{"formula": "hafnium zirconium oxide HfZrO4", "sg": "#7", "case": "Hf-site Ti adjacent to a H interstitial defect, polar orthorhombic phase, alternating Hf and Zr (001) layers, charge state 0, C1 symmetry", "xc": "HSE06 at r2SCAN's lattice", "H–O bond length at the defect [Å]": 0.968, "H...O separation between the hydrogen of the defect and the closest acceptor it points towards [Å]": 2.088}
{"formula": "rutile GeO2", "sg": "P42/mnm", "case": "Al on Ge's site next to interstitial H, charge 0, C1 symmetry", "xc": "r²SCAN", "H–O bond length at the defect [Å]": 0.984, "H...O separation between the hydrogen of the defect and the closest acceptor it points towards [Å]": 1.967, "average distance between the defect Al atom and 4 neighboring O atoms [Å]": 1.867, "net spin magnetic moment [Bohr magnetons]": 0}